cubic IrLi2Mg (F-43m) by DFT-r2SCAN → lowest optical phonon at the zone centre (negative if imaginary) 195.8 cm⁻¹